First-principles data

Crystal & Space group & Functional & Result \\
\hline
CaTa2O6 (calcium metatantalate) & C2/m, #12 & PBEsol+U & calculated smallest direct gap 4.067 eV \\
SrSnSO6 & P312, #149 & PBE0-1/3 & calculated band gap 6.55 eV \\